{"compound": "YSb₃Se₆", "space_group": "P2₁/m", "method": "DFT (r2SCAN)", "E_form [eV atom⁻¹]": -0.75}
{"compound": "Ba₂Sr(PO₄)₂", "space_group": "R3̄m", "method": "hybrid DFT (HSE06)", "calculated Eg (direct) [eV]": 7.20}
{"compound": "Nb₂Mn₃Si", "space_group": "P6₃/mmc", "method": "DFT (r2SCAN)", "bulk elastic modulus [GPa]": 180}
{"compound": "SrMg₂In₂", "space_group": "I4/mmm", "method": "r²SCAN+rVV10", "G-modulus [GPa]": 15, "Young's modulus [GPa]": 41}
{"compound": "Ba4ZrN4", "space_group": "P-1", "method": "DFT (r2SCAN)", "ρ [g/cm³]": 5.69, "formation energy with respect to competing phases [meV/atom]": 20, "atomisation energy per atom [eV atom⁻¹]": 4.67}
{"compound": "MgIrO₄", "space_group": "P2/c", "system": "(1 1 0) facet", "method": "DFT (r2SCAN)", "remark": "on (110), nearest to O", "r2SCAN H₂(g) dissociative chemisorption barrier [eV]": 0.515, "r2SCAN E_act for H₂_ads dissociation [eV]": 0.72, "transition-state (TS) energy for H₂ splitting at the r2SCAN level [eV]": 0.52}
{"compound": "Sr₂Ni₉Sb", "space_group": "Cmmm", "method": "DFT (r2SCAN)", "remark": "the magnetic order is undecided", "magnetic moment [μ_B/atom]": 0.22}
{"compound": "YWN3", "space_group": "C2/c", "system": "Ta on W's site", "method": "r²SCAN, against HSE06's band edges", "EC − ED [eV]": 2.45, "acceptor level above the VBM [eV]": 0.92, "deepest defect energy level (above the VBM or below the CBM, whichever is closer) [eV]": 0.92}
{"compound": "HfRhSi", "space_group": "Pnma", "method": "DFT (PBEsol)", "ρ [g/cm³]": 11.13, "formation energy with respect to competing phases [meV/atom]": -64, "DOS(EF) [per eV per atom]": 0.68}
{"compound": "Cu2ZnSiSe4", "space_group": "Pmn21", "method": "hybrid DFT (HSE06)", "formation energy of the most stable exchange antisite pair [eV]": 0.19}
{"compound": "RhSn₂", "space_group": "I4/mcm", "experiment": "RhSn2 (CoGe2 type): density 9.39 g/cm³ (low-temperature form)", "method": "DFT (r2SCAN)", "ρ [g/cm³]": 9.56, "formation energy with respect to competing phases [meV/atom]": 51, "atomisation energy per atom [eV atom⁻¹]": 4.34, "DOS(EF) [per eV per atom]": 0.39}
{"compound": "Ba₃Co₁₀O₁₇", "space_group": "R3̄m", "method": "DFT (r2SCAN)", "E_form [eV atom⁻¹]": -1.67}